ScAg<sub>2</sub> (P6/mmm), under 3 GPa pressure by vdW-DF-cx → lowest q = 0 optical phonon frequency ν<sub>opt</sub> (minus sign if imaginary) -25.87 cm-1
AgAl<sub>3</sub> (C2/m) by CHGNet 0.3.0 (machine-learned potential) → cell volume per atom 17 Å³ per atom